Calculated properties

crystal  space group  functional  result
Mg₃In₂Sn₄  C2/m, No. 12  r²SCAN  average Mg Bader charge 1.44 e; average In Bader charge -0.34 e; average Sn Bader charge -0.91 e
Cu2InVS4  Ama2  r²SCAN  average Cu Bader charge 0.53 e; average In Bader charge 0.77 e; average V Bader charge 1.52 e; average S Bader charge -0.84 e